Computed values

- gas-phase reaction HfCp(NH2)3 → HfCp(NH2)2 + NH2: r²SCAN-D4//PBE0-D3(BJ) (remark: not checked against measurements) bond dissociation enthalpy at 298 K 405.9 kJ/mol
- gas-phase reaction Pt(CO)3(PEt3) → Pt(CO)2(PEt3) + CO: r²SCAN-D4//PBE0-D3(BJ) (remark: not checked against measurements) bond dissociation enthalpy at 298 K 90.2 kJ/mol
- gas-phase reaction ZrCp(NH2)3 → ZrCp(NH2)2 + NH2: CCSD(T)//PBE0-D3(BJ) (remark: not checked against measurements) bond dissociation enthalpy at 298 K 393.9 kJ/mol
- the gas-phase reaction ZrF(NMe2)3 → ZrF(NMe2)2 + NMe2: ωB97M-V//PBE0-D3(BJ) (remark: not checked against measurements) bond dissociation enthalpy at 298 K 367.5 kJ/mol, Gibbs energy of reaction at 298 K and 1 bar 312 kJ/mol, Gibbs energy of reaction at 500 K and 1 bar 272 kJ/mol, Gibbs energy of reaction at 700 K and 1 bar 234 kJ/mol
- gas-phase reaction Fe(cod)(CO)3 → Fe(cod)(CO)2 + CO, cod: 1,5-cyclooctadiene: ωB97M(2)//PBE0-D3(BJ) (remark: this method missed its lab check; far from the other functionals) bond dissociation enthalpy at 298 K 276.3 kJ/mol
- gas-phase reaction PMe2(OiPr) → PMe2 + OiPr: CCSD(T)//PBE0-D3(BJ) (remark: not checked against measurements) bond dissociation enthalpy at 298 K 363.3 kJ/mol
- gas-phase reaction Ti(OMe)4(thf) → Ti(OMe)4 + THF, thf: tetrahydrofuran: PBE0-D3(BJ) (remark: not checked against measurements) bond dissociation enthalpy at 298 K 34.8 kJ/mol, reaction entropy at 298 K and 1 bar 188 J/(mol K)
- gas-phase reaction SiFCl3 → SiCl3 + F: r²SCAN-D4//PBE0-D3(BJ) bond dissociation enthalpy at 298 K 624.3 kJ/mol
- the gas-phase reaction LaCp2(nPr) → LaCp2 + nPr: ωB97M-V//PBE0-D3(BJ) (remark: not checked against measurements) bond dissociation enthalpy at 298 K 270.8 kJ/mol, Gibbs energy of reaction at 298 K and 1 bar 220 kJ/mol, Gibbs energy of reaction at 500 K and 1 bar 183 kJ/mol, Gibbs energy of reaction at 700 K and 1 bar 146 kJ/mol
- the gas-phase reaction Ba(dmae)2 → Ba(dmae) + dmae, dmae: 2-dimethylaminoethoxo: PBE0-D3(BJ) (remark: not checked against measurements) bond dissociation enthalpy at 298 K 401.6 kJ/mol, reaction entropy at 298 K and 1 bar 211 J/(mol K)
- gas-phase reaction TiCp2I2 → TiCp2I + I: ωB97M-V//PBE0-D3(BJ) (remark: unsure, as CCSD(T) disagrees) bond dissociation enthalpy at 298 K 141.5 kJ/mol, Gibbs energy of reaction at 298 K and 1 bar 97 kJ/mol, Gibbs energy of reaction at 500 K and 1 bar 66 kJ/mol, Gibbs energy of reaction at 700 K and 1 bar 36 kJ/mol
- the gas-phase reaction Sb(OMe)3 → Sb(OMe)2 + OMe: CCSD(T)//PBE0-D3(BJ) (remark: not checked against measurements) bond dissociation enthalpy at 298 K 323.5 kJ/mol